Simulation summary

hybrid DFT (HSE06) run on 4H-SiC, N–vacancy complex (N_C–Vac_C), 4H polytype, charge 0, spin 1/2, on the hexagonal site of C and the quasi-cubic site of C, about Cs symmetry, nucleus: C with 4 Si at 1.87 to 1.89 Å, 1.88 Å from the atom with the most spin, mean of 2 alike finished: isotropic ¹³C hyperfine coupling constant = 6.83 MHz, dipolar part of the ¹³C hyperfine interaction, (A∥ − A_iso)/2 = 2.02 MHz, spin density integrated over the atom's Voronoi cell = 0.018 electrons, integrated s spin density inside the atomic PAW sphere = 0.001 electrons, local p-channel spin population (PAW-sphere projection) = 0.008 electrons
PBEsol on HSE06 geometries run on diamond (C), H in an interstitial position (H_i), charge 0, spin 1/2, about D3d symmetry, nucleus: C with 4 C at 1.48 to 1.55 Å, 1.48 Å from the atom with the most spin, mean of 6 alike finished: isotropic ¹³C hyperfine coupling constant = -10.3 MHz, dipolar part of the ¹³C hyperfine interaction, (A∥ − A_iso)/2 = 0.88 MHz, spin density integrated over the atom's Voronoi cell = 0.001 electrons